crystal & symmetry & system & functional & remark & result \\
\hline
Rh(PF3)4 + HCl abstraction channel of the gas-phase Cl + RhH(PF3)4 reaction & - & - & transition-state theory with Eckart tunneling on r2SCAN-D4//ωB97X-D3(BJ) & not checked against measurements; in ωB97M-V at 300 °C it's limited by collisions, so only an upper bound; overstated, as the saddle lies below the reactants & log10 of the bimolecular rate constant in cm³/(molecule·s) at 100 °C (high-pressure limit) -9.4; log10 of the bimolecular rate constant in cm³/(molecule·s) at 200 °C (high-pressure limit) -9.4; log10 of the bimolecular rate constant in cm³/(molecule·s) at 300 °C (high-pressure limit) -9.3; log10 of the bimolecular rate constant in cm³/(molecule·s) at 400 °C (high-pressure limit) -9.3 \\
(2×1)-reconstructed Ge(100) surface with one Ge–OH and one Ge–H per dimer, all Ge–OH on the same side of the row & - & F atom (in ClF, which has no bond to the surface; bonded to Cl; accepting an H bond from O) of reacted ClF3 (split into ClF (with no bond to the surface) and 2 × F (on Ge)), coverage 0.78 per nm² & r2SCAN ΔSCF on r2SCAN+rVV10 geometries & not checked against measurements; other products may be lower; less sure, as electrons probably drifted into a level that the hole pulls down; a charge-transfer final state, so the main line may lie higher & F 1s BE shift from the 3-atom average of F bonded to Cl in gas-phase ClF3 -3.62 eV; final-state effect on the F 1s BE shift, referenced to F bonded to Cl in the gas-phase ClF3 molecule (average of 3 such atoms) -3.23 eV \\
bare tetragonal SrTiO3(001), TiO2-ended & - & recoil ejection of O from the surface, kick along the outward normal to the O atom, which has 2 O-Sr and 2 O-Ti bonds to the surface and is outermost, 1.21 nm² cell at 0 K, one trajectory after a recoil of 10.23 eV & r2SCAN molecular dynamics & - & normal kinetic energy of the O atom at 54.08 fs 0.93 eV; normal kinetic energy of the O atom at 69.53 fs 0.62 eV \\
hexagonal niobium disilicide (NbSi2) & P6222 & Ge replacing Nb (Ge_Nb) & r2SCAN meta-GGA & not checked against measurements & defect formation energy of dissolved Ge, chemical potentials fixed by bulk Ge and bulk Nb 5.32 eV \\
α-cristobalite SiO2(101) with 4.9 single silanols per nm² & - & In atom (bonded to 2 C and O, and to O of the surface) of intact adsorbed InMe2(OiPr), coverage 0.61 per nm² & r2SCAN ΔSCF on r2SCAN+rVV10 geometries & not checked against measurements; at best metastable, as a reacted form is lower & core-level In 3d5/2 binding-energy shift (relative to In bonded to O and 2 C in gaseous InMe2(OiPr)) -0.11 eV; initial-state part of the In 3d5/2 shift (relative to In bonded to O and 2 C in gaseous InMe2(OiPr)) 0.53 eV; final-state (screening) part of the In 3d5/2 shift (relative to In bonded to O and 2 C in gaseous InMe2(OiPr)) -0.64 eV \\
a free-standing (101) film of 6 cation layers cut from tetragonal (P42/nmc) HfO2 & - & indexed on a 3.6 × 3.6 × 5.2 Å cell, with 2 H2O taken up on each face, doped with 1 Si for Hf per 45 Å² cell, dopants in the middle layers & r2SCAN+rVV10 & not checked against measurements; sensitive to the arrangement of H & mean bond-vector displacement upon doping in cation plane 1, counted from the undoped film's higher-vacuum-level face 0.12 Å; mean bond-vector displacement upon doping in cation plane 2, counted from the undoped film's higher-vacuum-level face 0.23 Å; mean bond-vector displacement upon doping in cation plane 3, counted from the undoped film's higher-vacuum-level face 0.29 Å; mean bond-vector displacement upon doping in cation plane 4, counted from the undoped film's higher-vacuum-level face 0.19 Å; mean bond-vector displacement upon doping in cation plane 5, counted from the undoped film's higher-vacuum-level face 0.09 Å; mean bond-vector displacement upon doping in cation plane 6, counted from the undoped film's higher-vacuum-level face 0.05 Å \\
dissociation of adsorbed RuO4 into RuO3* and O* on the Ru/Si-terminated (110) surface of CsCl-type RuSi at an O precoverage of 12.3 nm⁻² & - & 0.97 nm² cell & harmonic transition-state theory on optB88-vdW//rev-vdW-DF2 & the same calculation in rev-vdW-DF2 missed its lab check on clean surfaces' barriers; the layer has a lower arrangement that the search missed; the barrier may be too high, as the path starts above the reactants' lowest state; the surface itself rearranges; the layer rearranges into a higher form than its reference, and a lower one may exist; the search may have missed a lower arrangement of the layer; may include a further rebuilding of the surface; any barrier to entering the layer is left out; an earlier saddle may be higher; may be too fast, as any rise to the separated fragments isn't counted & log10(reaction probability per collision from the gas) at 300 °C, site blocking by the layer ignored 0.0 \\
S at the Σ5 (001) twist grain boundary in fcc Ir & - & substituting for Ir, 2.71 solute atoms per nm² & PBEsol with spin–orbit coupling + Landauer transport & the same calculation in r2SCAN missed its lab check on pure metals' clean boundaries; the solute changed the boundary's structure; may not be converged & additional specific resistance due to the solute 0.181 fΩ m²; areal resistance 0.793 fΩ m²; mean electron reflectivity 60.4 %; ballistic Landauer conductance per unit area 0.7617 ×10¹⁵ S/m² \\